N12 gives a neutral Nb-on-Ta antisite (NbTa) (next to 12 Co and 4 Ta) in tetragonal ordered Ta$_{0.75}$Nb$_{0.25}$Co$_{2}$ [P$\bar{4}$m2, no. 115] (24 atoms per supercell) a density of states within about 0.4 eV of the Fermi level of 1.588 states/eV per atom, a spin polarisation near the Fermi level of -3.80 %, a net spin moment of the cell of 1.966 μB and a largest spin moment on one atom of 0.144 μB.
PBEsol predicts that tetragonal ordered CdSe$_{0.5}$S$_{0.5}$ [P$\bar{4}$m2, no. 115] has a volume of 26.5 Å³ per atom.